{"formula": "monoclinic Cd5Zn3S7Te", "sg": "Cm, no. 8", "xc": "PET-OMat-S (machine-learned potential)", "G_VRH [GPa]": 20.58, "polycrystalline Young's modulus (Hill) [GPa]": 54.74, "ν_VRH": 0.330, "longitudinal sound speed in the polycrystalline material [km/s]": 4.181, "aggregate shear-wave velocity VS [km/s]": 2.107, "Debye temperature from elastic constants [K]": 241.1}